Within r²SCAN+rVV10, BiSnGaSr2 [Pmmn] is found to have an average Bader volume of Sr of 21.5 Å³, an average Bader volume of Ga of 25.8 Å³, an average Bader volume of Sn of 43.7 Å³ and an average Bader volume of Bi of 52.1 Å³. ScPd6O8 [Fm-3m] was studied in DFT-r2SCAN, where its average Bader volume of Pd equals 19.5 Å³, its average Bader volume of Sc equals 8.4 Å³ and its average Bader volume of O equals 10.5 Å³. Within r²SCAN+U, NaPuO5P [C2/c] is found to have an average Bader volume of Na of 9.7 Å³, an average Bader volume of Pu of 16.5 Å³, an average Bader volume of P of 2.9 Å³ and an average Bader volume of O of 17.4 Å³. Within r²SCAN+rVV10, C15H14N2O6 [P-1] is found to have an average Bader volume of C of 8.2 Å³, an average Bader volume of H of 5.4 Å³, an average Bader volume of O of 16.7 Å³ and an average Bader volume of N of 9.4 Å³. C18H22I2N2O7 [C2] was studied in r²SCAN+rVV10, where its average Bader volume of C equals 9.4 Å³, its average Bader volume of H equals 4.6 Å³, its average Bader volume of O equals 17.0 Å³, its average Bader volume of N equals 12.3 Å³ and its average Bader volume of I equals 45.7 Å³. TaLi4O4 [I4/m] was studied in DFT-r2SCAN, where its average Bader volume of Li equals 3.0 Å³, its average Bader volume of Ta equals 14.2 Å³ and its average Bader volume of O equals 17.2 Å³. Within DFT-r2SCAN, Heusler Ni2NbGa [Fm-3m] is found to have an average Bader volume of Ni of 12.9 Å³, an average Bader volume of Nb of 13.2 Å³ and an average Bader volume of Ga of 13.3 Å³. Within DFT-r2SCAN, La5Rh3Al2 [I213] is found to have an average Bader volume of La of 25.0 Å³, an average Bader volume of Rh of 31.0 Å³ and an average Bader volume of Al of 17.3 Å³. TaScCa2O6 [P21/m] was studied in DFT-r2SCAN, where its average Bader volume of Ca equals 11.6 Å³, its average Bader volume of Sc equals 8.2 Å³, its average Bader volume of Ta equals 8.9 Å³ and its average Bader volume of O equals 13.6 Å³. PtGeS [P213] was studied in DFT-r2SCAN, where its average Bader volume of Pt equals 19.3 Å³, its average Bader volume of Ge equals 14.0 Å³ and its average Bader volume of S equals 18.0 Å³. TcCs3N3 [C2/m] was studied in r²SCAN+rVV10, where its average Bader volume of Cs equals 33.5 Å³, its average Bader volume of Tc equals 14.1 Å³ and its average Bader volume of N equals 18.5 Å³. Within DFT-r2SCAN, Au4PdSc5 [P4/mmm] is found to have an average Bader volume of Sc of 11.0 Å³, an average Bader volume of Pd of 25.5 Å³ and an average Bader volume of Au of 27.6 Å³.